Within HISS, Pt on Si's site with added H near the interface of HfO2/SiO2 on Si0.75Ge0.25(001) strained to Si (3.1 Å into the Si0.75Ge0.25 from interface 1, the upper (001) face of Si0.75Ge0.25 against SiO2) (remark: one site in one model; not checked against measurements) is found to have a Fermi level position above the Si$_{0.75}$Ge$_{0.25}$ VBM where the stable charge state changes between +1 and 0 of 0.06 eV and a Fermi level position above the Si$_{0.75}$Ge$_{0.25}$ VBM where the stable charge state changes between 0 and -1 of 0.38 eV. C on Si's site with added H near the interface of SiO2 on Si0.75Ge0.25(001) strained to Si (3.5 Å into the Si0.75Ge0.25 from interface 1) was studied in TASK (remark: one site in one model; the same calculation in HSE06 missed its lab check), where its Fermi level position above the Si$_{0.75}$Ge$_{0.25}$ VBM where the stable charge state changes between 0 and -1 equals 0.42 eV.